Simulation summary

| crystal | space group | case | method | remark | result |
|---|---|---|---|---|---|
| WSTe | - | neutral Te vacancy in a sheet, 48-atom cell | r2SCAN | doubtful | VBM depth below vacuum 5.84 eV |
| monoclinic Y$_2$Pt$_6$Al | C2/m, monoclinic | (001) facet, 12.0 Å thick layer | r2SCAN+SOC | - | E$_{vac}$ − E$_F$ 4.70 eV |
| InHBr | C2/m | (001) surface, 4.5 Å film | HSE03 | doubtful: it includes the strain energy of another functional's geometry | surface energy per unit area 0.04 J m-2 |
| monoclinic Ba$_2$ScBiO$_2$Te$_3$ | Cm, monoclinic | - | PBEsol | - | E$_{form}$ -1.81 eV per atom |